Calculated properties

## cubic Y₂O₃, Ge_Y-Vac_O complex, charge +3, on the Y site with 6 O at 2.25 to 2.33 Å, atom: Y with 5 O at 2.12 to 2.43 Å, 2.5 Å from the defect
HSE06 ΔSCF on r2SCAN geometries results
remark: such values missed their lab check, which had only other elements
Y 3d BE shift referenced to the same crystallographic site in the pristine host: 1.22 eV
Y 3d binding energy minus its site-averaged value in the defect-free lattice: 1.30 eV